First-principles data

Compound, Symmetry, Functional, C44 [GPa], Voigt-Reuss-Hill Poisson ratio ν_VRH, Longitudinal acoustic velocity (polycrystalline average) [km s⁻¹], Polycrystalline transverse sound velocity [km s⁻¹], Debye temperature from elastic constants [K]
MnAlSi, P4/nmm, PET-OMat-S (machine-learned potential), 67.78, 0.294, 7.284, 3.934, 543.2
Pt-Ag compound Pt2Ag3, I4/mmm, EAM (force field), 57.32, 0.357, 3.750, 1.769, 236.8